Simulation summary

Formula & Space group & Method & Result & observed \\
\hline
ordered Zr0.8Ti0.2N & C2/m & r2SCAN & mass density 6.91 g/cc; energy relative to the most stable decomposition products 46 meV per atom; E_coh 7.04 eV/atom; electronic DOS g(E_F) 0.37 per eV per atom & - \\
Hg12Cd11VO24 & C2/m & r2SCANh & mass density 8.81 g/cc; energy relative to the most stable decomposition products 53 meV per atom & - \\
InSbSe3 & R3m & rev-vdW-DF2 & mass density 5.96 g/cc; energy relative to the most stable decomposition products -10 meV per atom & InSbSe3 (α, orthorhombic): density 6.16 g/cm³ \\
Ba4BiInO8 & Cmmm & r2SCAN & mass density 6.88 g/cc; energy relative to the most stable decomposition products -54 meV per atom; E_coh 4.91 eV/atom & - \\
V3W2O12 & Pbcn & r2SCAN & mass density 4.39 g/cc; energy relative to the most stable decomposition products 66 meV per atom; E_coh 6.19 eV/atom; electronic DOS g(E_F) 0.18 per eV per atom & - \\
tetragonal LaC2 & I4/mmm & r2SCAN & mass density 5.27 g/cc; energy relative to the most stable decomposition products -13 meV per atom; E_coh 6.71 eV/atom; electronic DOS g(E_F) 0.32 per eV per atom & density 5.29 g/cm³ (tetragonal, 298 K) \\
La6SbI8 & R-3 & r2SCAN+rVV10 & mass density 5.63 g/cc; energy relative to the most stable decomposition products 38 meV per atom; E_coh 4.14 eV/atom; electronic DOS g(E_F) 0.52 per eV per atom & - \\
Hf2CdN & P63/mmc & r2SCAN & mass density 11.97 g/cc; E_coh 5.66 eV/atom; electronic DOS g(E_F) 0.333 per eV per atom & - \\
Sc2RuSi2 & C2/m & r2SCAN & mass density 4.79 g/cc; energy relative to the most stable decomposition products 2 meV per atom; E_coh 5.67 eV/atom; electronic DOS g(E_F) 0.55 per eV per atom & - \\
Ba3VO5 & P4/ncc & r2SCAN+U & mass density 5.69 g/cc; energy relative to the most stable decomposition products -11 meV per atom & - \\
Mg2NiIrO6 & P21/c & r2SCAN & mass density 6.73 g/cc; energy relative to the most stable decomposition products 89 meV per atom; E_coh 4.93 eV/atom; electronic DOS g(E_F) 0.05 per eV per atom & - \\
Sc4CSe3 & Cmmm & r2SCAN & mass density 4.82 g/cc; E_coh 5.52 eV/atom; electronic DOS g(E_F) 0.361 per eV per atom & - \\
strontium scandate & Cmcm & r2SCAN+rVV10 & mass density 4.60 g/cc; energy relative to the most stable decomposition products 33 meV per atom; E_coh 6.78 eV/atom & SrSc2O4 (Pnma): density 4.59 g/cm³ \\
2H-WTe2 & P63/mmc & r2SCAN+D4 & mass density 9.38 g/cc; energy relative to the most stable decomposition products 31 meV per atom & WTe2 (orthorhombic, Pmn21): density 9.43 g/cm³ (298 K) \\
Ir2BeAl & Fm-3m & r2SCAN & mass density 14.30 g/cc; energy relative to the most stable decomposition products 23 meV per atom; E_coh 6.24 eV/atom; electronic DOS g(E_F) 0.21 per eV per atom & - \\
Mg2InSbN4 & Pmn21 & r2SCAN+rVV10 & mass density 5.13 g/cc; energy relative to the most stable decomposition products -2 meV per atom; E_coh 4.02 eV/atom & - \\
ScAlCO & R-3m & r2SCAN+rVV10 & mass density 3.59 g/cc; energy relative to the most stable decomposition products 15 meV per atom; E_coh 6.58 eV/atom & - \\
Ca3Ga2Ge4O14 & C2 & r2SCAN & mass density 4.56 g/cc; energy relative to the most stable decomposition products 32 meV per atom; E_coh 5.24 eV/atom & - \\
ScPtCu2 & Pmmn & r2SCAN & mass density 10.46 g/cc; energy relative to the most stable decomposition products 47 meV per atom; E_coh 4.99 eV/atom; electronic DOS g(E_F) 0.40 per eV per atom & - \\
orthorhombic La2CoO4 & Cmce & r2SCAN & mass density 6.90 g/cc; energy relative to the most stable decomposition products 28 meV per atom; E_coh 6.37 eV/atom & - \\
lithium nickel orthosilicate & Pmn21 & r2SCAN & mass density 3.44 g/cc; energy relative to the most stable decomposition products 41 meV per atom; E_coh 5.28 eV/atom & - \\
ZnMn2Se4 & Fd-3m & r2SCAN & mass density 5.39 g/cc; energy relative to the most stable decomposition products 33 meV per atom; E_coh 3.35 eV/atom; electronic DOS g(E_F) 0.39 per eV per atom & - \\
CaNi7C32O32 & R3 & r2SCAN+rVV10 & mass density 1.94 g/cc; energy relative to the most stable decomposition products 486 meV per atom; E_coh 5.83 eV/atom & - \\
W3B2 & Cmmm & r2SCAN & mass density 16.61 g/cc; energy relative to the most stable decomposition products 24 meV per atom; E_coh 7.54 eV/atom; electronic DOS g(E_F) 0.38 per eV per atom & - \\